DFT results

Crystal & Symmetry & System & observed & Functional & Result \\
\hline
magnesium scandium oxide (MgSc3O) & Pm-3m & shear strain of +1.5% between the [110] and [001] directions & - & DFT-LDA & mean density of states in a window of roughly ±0.2 eV centred on EF 0.602 states/eV per atom; strain-induced change in total energy 0.943 meV per atom; σ_shear 1.170 GPa \\
Ga3Al2N4P & R3m & ε_biax = -0.5% in the (10-10) plane & - & r2SCAN+D3(BJ) & mean density of states in a window of roughly ±0.2 eV centred on EF 0.064 states/eV per atom; strain-induced change in total energy 0.635 meV per atom; mean biaxial stress (tension positive) -1.679 GPa \\
In2NAs & P-4m2 & -1.6% biaxial strain in the (001) plane & - & SCAN & mean density of states in a window of roughly ±0.2 eV centred on EF 0.192 states/eV per atom; average Fermi velocity 3.043 10⁵ m/s \\
Cu-In compound Cu3In4 & Cmmm & using the Rh3In4 cell parameters & - & OFR2 & mean density of states in a window of roughly ±0.2 eV centred on EF 0.330 states/eV per atom \\
Nb-Cu compound NbCu2 & I4/mmm & using the NbPt2 cell parameters & - & vdW-DF & mean density of states in a window of roughly ±0.2 eV centred on EF 1.187 states/eV per atom; average Fermi velocity 2.551 10⁵ m/s \\
B1 ScSe & - & ε_biax = +1% in the (001) plane & - & GW (G0W0 from PBEsol) & mean density of states in a window of roughly ±0.2 eV centred on EF 0.584 states/eV per atom; average Fermi velocity 6.992 10⁵ m/s \\
MgZr3N & Pmmm & -3.6% uniaxial strain along [100] & - & DFT-LDA & mean density of states in a window of roughly ±0.2 eV centred on EF 0.711 states/eV per atom \\
Ta-Nb compound Ta4Nb3 & R-3m & - & - & SCAN & mean density of states in a window of roughly ±0.2 eV centred on EF 1.333 states/eV per atom \\
Mo2GaC MAX phase & - & ε_biax = +2% in the (0001) plane & - & HSEsol & mean density of states in a window of roughly ±0.2 eV centred on EF 0.432 states/eV per atom; strain-induced change in total energy 6.358 meV per atom; mean biaxial stress (tension positive) 4.301 GPa \\
manganese gallium germanide (MnGaGe) & P4/nmm & under uniaxial strain of -1.6% in the [100] direction & unstrained MnGaGe (Cu2Sb type, P4/nmm): ordered moment = 1.66 μB (for Mn, M(I) site) & r²SCAN & mean density of states in a window of roughly ±0.2 eV centred on EF 0.500 states/eV per atom; spin polarization around the Fermi energy -18.54 %; highest spin magnetic moment among all atomic sites 3.240 μ_B; strain-induced change in total energy 0.864 meV per atom; σ_uniaxial (tensile > 0) -1.272 GPa \\
D0a TiCu3 & - & - & - & r²SCAN & mean density of states in a window of roughly ±0.2 eV centred on EF 0.617 states/eV per atom \\
Hf-Ti-Nb-Cu compound HfTiNbCu & P4mm & using the HfTiNbAu cell parameters & - & r²SCAN & mean density of states in a window of roughly ±0.2 eV centred on EF 1.250 states/eV per atom; average Fermi velocity 3.206 10⁵ m/s; ħω_p (directional average) 4.840 eV; bare in-plane plasma frequency ωp,ab 5.234 eV; intraband plasma energy for polarisation parallel to the c axis 3.936 eV; product of resistivity and electron mean free path, averaged over directions 7.936 10⁻¹⁶ Ω m² \\